Calculated properties

Calculations on Al3B2P5 (Imm2) with MACE-MPA-0 (machine-learned potential) yield an elastic Debye temperature of 544.1 K.